At the MVS level, LiNbIrTl (F-43m) (on the lattice of LiNbIrAl) shows a directionally averaged hole effective mass (harmonic mean) of 0.231 m_0.

According to HSE12, Hg3BiI3 (Pm) has a calculated energy band gap of 0.28 eV.

According to optB88-vdW, LaAu (Pm-3m) has a formation energy of -0.76 eV per atom.

At the MS2 level, Al3Se2 (R-3m) shows a calculated energy band gap of 0.00 eV.